Simulation summary

At the PBEsol level, Fe_i migration in monoclinic zirconium oxide in P21/c (path: the lowest for long-range travel along one line, charge +3) (remark: a change of spin could lower the barrier; a rival form or path lies close; not checked against measurements) shows a migration volume (positive if pressure raises the barrier) of 7.2 Å^3.

According to r2SCAN, the point defect Zn_Cu in cuprite (dicopper oxide) (overall spin moment 0 μB when the defect charge is +1, 1 μB when it is 0) (remark: other motions may carry the capture; one vibration describes it poorly; such barriers missed their lab check, and real ones can be far lower) has a Marcus barrier height for electron trapping at the defect with charge +1 of 0.06 eV.

According to PBEsol at r2SCAN's lattice, N on P's site next to Si on In's site in zinc-blende InP in F-43m (charge +1, C3v symmetry) has a d(N–Si) at the defect (64-atom host supercell, 1 k-point) of 1.805 Å.

According to PBEsol on HSE06 geometries, interstitial O (charge 0; 5.3 Å into the amorphous InGaZnO4 from the interface; nearest its centre are O at 0.0 Å, O at 1.4 Å and Ga at 1.9 Å) in a stack of all-amorphous Al2O3-on-InGaZnO4 stack (remark: atoms' shifts narrowly missed their lab check; one small model of the interface; includes a wider rearrangement of the stack) has an initial-state O 1s core-level shift (CLS) in binding energy due to the defect for a single atom at 3.2 Å from its centre (higher in value of 2 inequivalent sites there) of 0.14 eV, a defect-induced initial-state O 1s CLS of a single atom at 3.3 Å from the centre of the defect of -0.18 eV, a defect-induced initial-state Ga 2p CLS of a single atom at 3.4 Å from the centre of the defect of -0.01 eV and a defect-induced initial-state In 3d CLS of a single atom at 3.5 Å from the centre of the defect of -0.24 eV.

At the rev-vdW-DF2//r2SCAN+rVV10 level, the removal of one surface atom as HfF(g) on initially unpassivated HfN(100) with fluorine adsorbed to an areal density of 29.4 atoms/nm² (0.81 nm² slab cell) (remark: not checked against measurements; a rebuilt layer, which a real surface needn't reach; an upper bound; the slab may be too thin) shows an energy of removal at the most favourable site found, using surface ligands where any are needed of 12.16 eV.

At the r2SCAN with half a core hole level, an O atom (neighbours Ga at 1.91 Å (which has 4 O), Ga at 1.98 Å (5 O), In at 2.28 Å (6 O), In at 2.32 Å (6 O)) in amorphous ternary oxide containing indium and gallium in a mole ratio of 2 to 1 (sample 7, generated by quenching, no defect introduced, smeared by 1 eV, energy axis anchored to the peak position measured for ZnO) (remark: such values missed their lab check; a learned potential made the glass) shows an E_onset (O K-edge, σ = 0.25 Mb) of 532.64 eV, a centre of gravity of the oxygen K-edge X-ray absorption spectrum over 528–548 eV of 538.57 eV, a position of the 1st of 3 absorption peaks at the O K edge of 535.2 eV, an O K-edge XAS peak position (peak 2 of 3) of 537.2 eV and an energy of the 3rd of 3 peaks in the O K-edge XAS spectrum of 538.9 eV.

At the r2SCAN+rVV10//rev-vdW-DF2 level, atomic N adsorbed on Ru(0001) precovered with 1.9 (Cp) per nm² (1.59 nm² cell) (remark: the same calculation in rev-vdW-DF2 missed its lab check on clean surfaces; the clean surface's cell may differ in width) shows a change in adsorption energy relative to the clean surface (positive = weaker binding) of 0.03 eV.

At the PBEsol ΔSCF on r2SCAN+rVV10 geometries level, an F atom (bonded to Hf of the surface; F-surface Hf 2.01 Å) of reacted NF3 (split into NO (with O from the slab, with no bond to the surface) and 3 × F (on Hf)) on surface-fluorinated monoclinic HfO2(001) bearing 7.6 bridging fluorine atoms per square nanometer (θ = 0.95 nm⁻²) (remark: not checked against measurements; one of several forms of this termination; the surface is metastable, as it has a lower form; other products may be lower) shows a ΔBE(F 1s) vs. F bonded to N in NF3(g) of -4.98 eV.

At the LAK level, Mo on Hf's site in a stack of monoclinic HfO2(010) between Mo(110) electrodes (distance to the outermost electrode plane 10.4 Å, interface 1, in HfO2 (monoclinic), coordination 7 O, sheet density 9.4×10¹³ cm⁻²) (remark: one site in one model; not checked against measurements) shows a formation energy at the electrode's Fermi level (against bcc Mo and hcp Hf) of 5.21 eV.

At the PBEsol ΔSCF on r2SCAN+rVV10 geometries level, an O atom (in C10H24N3O3W; bonded to H and O; accepting 2 H bonds from O, donating an H bond to O) of the adsorbed product of the step O-W(NtBu)2(NMe2)* + O3 → O-W(NtBu)2(NMeCH2-OOOH)* (earlier: W(NtBu)2(NMe2)2 binds at O-H and loses NMe2 as HNMe2) on low-cristobalite SiO2 (101) facet terminated by single silanols at 4.9/nm² (θ = 0.61 nm⁻²) (remark: its lab check passed, but had no case like this; the product may have lower forms; less sure, as electrons probably drifted into a level that the hole pulls down) shows an O 1s binding energy (referenced to the vacuum level of the adsorbate-free surface, calibrated to one measured line) of 539.23 eV and an O 1s relative binding energy (substrate line set to zero) of 1.29 eV.

At the r2SCAN level, wurtzite-type AlN with calcium substituted on 8.33% and titanium on 8.33% of the cation sites ((0001) layer, -1% biaxial strain, one quasi-random Al40Ca4Ti4N48 structure, lowest polarization-inversion path found with no constraint on the path, 48 formula units) (remark: not checked against measurements) shows a polarization reversal barrier of 81.6 meV per formula unit.

At the HSE06 on r2SCAN geometries level, an O atom (bonded to 4 In; 2.76 Å from the defect) at interstitial H (charge -1; as H on metal; nearest metals Zn at 1.7 Å, In at 2.0 Å, Zn at 2.5 Å, In at 3.1 Å and In at 3.3 Å) in amorphous ternary oxide containing indium and zinc in a mole ratio of 2 to 1 (remark: such values missed their lab check; a learned potential made the glass; usually not the lowest form at this charge; includes a lasting rearrangement of the glass) shows a ¹⁷O quadrupolar coupling constant C_Q of 2.22 MHz.

According to HSE06 ΔSCF on r2SCAN geometries, an In atom (with a share of the trapped electrons; neighbours O at 2.13, 2.13, 2.18 and 2.54 Å; nearest metal Ga at 2.62 Å; 1.84 Å from the defect) at an O vacancy holding one H (charge -1; as H on metal; the missing O was bonded to 1 In and 2 Ga; nearest metals Ga at 1.7 Å, In at 1.8 Å, Ga at 2.1 Å, Ga at 3.0 Å and Ga at 3.5 Å) in amorphous In-Ga-Zn oxide (In:Ga:Zn = 2:3:1) (remark: not checked against measurements; a learned potential made the glass; the structure isn't a minimum in HSE06; metals trap two of the electrons, and in HSE06 such forms are almost never as stable as charge +1; includes a lasting rearrangement of the glass; without the cell's charged background, about 0.2 eV higher per unit of positive charge) has a ΔBE(In 3d) relative to the In mean in the defect-free film of -0.45 eV.

According to HISS, Zn on Ti's site in rutile TiO2 in P42/mnm (net spin 0 μB at charge 0 and 1 μB at charge -1, in a metastable form at charge -1) (remark: one charge is never the lowest (negative U); depends on the cell's size; the host also self-traps holes; such values missed their lab check) has a vertical emission energy for recombination of a valence band hole with the defect in charge state -1 of 2.24 eV.

At the HSE06-D3(BJ)//r2SCAN+rVV10 level, the reaction Sn* + 4 F* + 4 C2H6(g) → Sn vacancy + Sn(C2H5)4(g) + 4 HF(g) at a top Sn atom (originally bonded to 6 F) on SnF4(001) facet (1.65 nm² slab cell) (remark: r2SCAN+rVV10 missed its lab check on which materials etch) shows an overall reaction energy, normalized per atom removed of 6.93 eV.

According to DD-RSH-CAM, the point defect Ce_Mg in rutile magnesium fluoride in P42/mnm (remark: this charge state isn't settled) has a distance between Ce and its nearest neighbor F in the +2 charge state of 2.11 Å, a magnitude of the Ce displacement from its lattice site for defect charge +2 of 0.27 Å, a distance between Ce and its nearest neighbor F in the +1 charge state of 2.24 Å, a magnitude of the Ce displacement from its lattice site for defect charge +1 of 0.04 Å, a distance between Ce and its nearest neighbor F in the 0 charge state of 2.28 Å and a magnitude of the Ce displacement from its lattice site for defect charge 0 of 0.00 Å.

According to RPBE on rescaled r2SCAN geometries, Cl trapped at a vacancy of Al in TiAl in P4/mmm (Cl next to 4 Ti and 4 Al, including the vacancy's formation, Cl taken from Cl2 gas, removed Al referred to the pure element) (remark: not checked against measurements; run without spin, though r2SCAN would give the crystal moments) has a heat of solution without zero-point correction of 1.78 eV and a dissolution energy with r2SCAN zero-point correction of 1.81 eV.

According to TASK on r2SCAN geometries, GaAlAs2 (P-4m2) at a substitutional S doping level of 1.4×10²¹/cm³ (6.25% of As positions) (neutral dopants arranged periodically in an ordered alloy, fixed undoped r2SCAN cell, without spin-orbit interaction) (remark: the same calculation in HSE06 missed its lab check; the sampled k-points may miss some valleys) has a m*_e,opt of the undoped host at matched carrier density with jellium compensation of 0.377 m_e and an unscreened plasma frequency of the undoped host with the same number of electrons in a jellium background of 2.24 eV.

According to HSE06 on r2SCAN geometries, cubic SrTiO3 (Pm-3m) with a 2.08% Cl fraction on the O sublattice (1.0×10²¹ cm⁻³) (neutral dopants arranged periodically, fixed undoped r2SCAN cell, without spin-orbit interaction) (remark: not checked against measurements; forms that distort the whole host were lower) has a Fermi velocity relative to that of the undoped band, corrected for supercell zone folding of 1, a spectral weight of the unfolded band at the Fermi surface of 95 %, a Cl character of the band at the Fermi surface of 0.2 % and a percentage contribution of the replaced atom to the undoped band at the Fermi level of 0.0 %.

At the optB88-vdW//rev-vdW-DF2 level, the reaction SiH3N(CH3)2* → SiH2N(CH3)2* + H* on Si-terminated IrSi(011) (axes b < a < c) precovered with 19.1 Ir per nm² (1.57 nm² cell) (remark: the same calculation in rev-vdW-DF2 missed its lab check on clean surfaces' barriers; the saddle is mainly another motion than the bond's breaking) shows a transition-state energy relative to the gas-phase reactant of -1.56 eV.

According to rev-vdW-DF2 with HSE06 band edges, the point defect Ge_Se in orthorhombic antimony(III) selenide (Wyckoff position 4c, 3-fold coordinated by Sb, mean distance 2.87 Å, elemental reservoirs) (remark: not checked against measurements) has an energy of defect formation with the Fermi level at the gap centre of 1.37 eV and a thermodynamically stable charge state at E_F = E_VBM + E_g/2 of 0.00 e.

At the HISS level, Al on Si's site next to interstitial C in diamond cubic Si in Fd-3m (net spin 0 μB at charge +1 and 1 μB at charge 0, in a metastable form at charge 0) (remark: it has rearranged away from the named sites; the same atoms are lower as another defect; such barriers missed their lab check, and real ones can be far lower) shows a Marcus barrier height for electron trapping at the defect with charge +1 of 1.39 eV and an E_b (Marcus), hole capture, q = 0 of 2.11 eV.

At the rev-vdW-DF2 level, the band of the skeletal bend at CH bonded to two C and two W (mixed with the skeletal bend at C bonded to two C, N and two W; one mode per cell) at the reacting site after the step aniline → NHPh* + H* (aniline dissociates at a bond to H) on bare W(110) surface (1.1 nm² per periodic cell) (remark: such values missed their lab check in r2SCAN+rVV10; the product may have lower forms) shows an ω_harm of 543 cm^-1.

At the PBEsol on HSE06 geometries level, Co on Al's site in alpha-Al2O3 in R-3c (charge -1, spin 3/2, about C3 symmetry, nucleus: Al with 6 O at 1.89 to 1.93 Å, 2.7 Å from the atom with the most spin) shows an e²qQ/h of ²⁷Al of 1.23 MHz and a net spin within the atom's Voronoi cell of 0.000 electrons.

At the r2SCAN+rVV10//rev-vdW-DF2 level, the reaction HfF4(g) → HfF4(s) (remark: this method missed its lab check, putting depositions too far uphill) shows a reaction energy (electronic) of -2.72 eV, a reaction free energy at 200 °C with each gas at 1 bar of -1.64 eV, a reaction free energy at 300 °C with each gas at 1 bar of -1.43 eV and a reaction free energy at 400 °C with each gas at 1 bar of -1.23 eV.

At the RPBE on r2SCAN geometries level, lanthanum diffusion via vacancies in tantalum mononitride in P-6m2 (substitutional on the Ta site, paired with V_Ta) (remark: not checked against measurements; may not be converged with the cell's size; a structure wasn't relaxed in its final electronic state) shows an impurity–vacancy binding energy (positive if attractive) of 1.88 eV.

At the DD-r2SCAN level, the C_Si–N_C complex in 3C-silicon carbide in F-43m (most favourable atomic arrangement for each defect charge) (remark: not checked against measurements) shows a relaxation volume at charge +1, Fermi level at the top of the valence band of -8.9 Å^3, a V_rel (q = +1, E_F = CBM) of -9.2 Å^3, a dE_f/dε_∥ ((001) biaxial strain, tension positive, charge state +1, E_F = E_VBM) of 175 meV/%, a lowest slope of formation energy vs. tensile strain among defect orientations, uniaxial stress along [110], charge +1, Fermi level at the valence band maximum of 17 meV/% and a maximum strain derivative of the defect formation energy over orientations, uniaxial tension along [110], charge state +1, Fermi level at the VBM of 169 meV/%.

At the r2SCAN+rVV10 level, a ferroelectric o-phase (Pca21) ZrO2 (001) layer between two grounded Cr (110) contacts (single-domain ferroelectric 8 cation planes thick, misfit taken up by straining bcc Cr, abrupt interfaces, taking P = 0 for cubic fluorite) (remark: the same calculation in HSE06 missed its lab check) shows an electron injection barrier at the electrode from which the polarization points away of 1.36 eV, an E_C − E_F at the interface that the polarisation points towards of 1.17 eV, a Φ_p (P pointing away from the interface) of 3.07 eV and a hole Schottky barrier height with polarization pointing toward the interface of 3.27 eV.

According to LAK ΔSCF on r2SCAN geometries, a Mo atom (bonded to 2 O at 2.15 to 2.25 Å and 7 Mo at 2.54 to 3.12 Å; 3.0 Å from the defect's centre; in the electrode's outer plane) at La on Mo's site (0.6 Å outside the electrode's outer plane) in a stack of Mo(110)/a-Al2O3/Mo(110) (+6.2 O/nm²) (remark: atoms' shifts narrowly missed their lab check; one small model of the interface; the stack has a lower, rebuilt form) has a Mo 3d5/2 BE (vs. E_F, calibrated to one measured line) of 227.95 eV and a Mo 3d binding energy shift with respect to the average peak position within the electrode without the defect of -0.17 eV.

According to r2SCAN + T-matrix and Boltzmann transport, the point defect Y_In in indium(III) nitride (defect charge q = 0, orientation-averaged) (remark: this method missed its lab check) has a 300 K lattice thermal conductivity at a defect density of 1E17 cm-3 of 118 W m-1 K-1, a 300 K lattice thermal conductivity at a defect density of 1E18 cm-3 of 117 W m-1 K-1, a κ_ph (T = 300 K, n_def = 1 × 10¹⁹ cm⁻³) of 113 W m-1 K-1, a k_ph (300 K, defect conc. 1e20 cm⁻³) of 87.0 W m-1 K-1 and a 300 K lattice thermal conductivity at a defect density of 1E21 cm-3 of 39.2 W m-1 K-1.

At the RPBE on r2SCAN geometries level, V solute atom at an Hf lattice site near the I2 SF on (0001) of hafnium in P63/mmc (remark: not checked against measurements) shows an E_seg at the site nearest the fault plane, negative for binding of -0.049 eV and a minimum segregation energy among sites near the fault, negative if attractive of -0.076 eV.

At the r2SCAN level, an O atom (bonded to 1 In and 3 Zn; 3.23 Å from the defect) at interstitial H (charge +1; as a hydroxyl; nearest metals Zn at 2.3 Å, Zn at 2.5 Å, In at 2.7 Å, In at 2.7 Å and In at 2.7 Å) in amorphous ternary oxide containing indium and zinc in a mole ratio of 1 to 2 (remark: such values missed their lab check; a learned potential made the glass) shows a ¹⁷O quadrupolar coupling constant C_Q of 1.67 MHz and an EFG asymmetry parameter η of 0.66.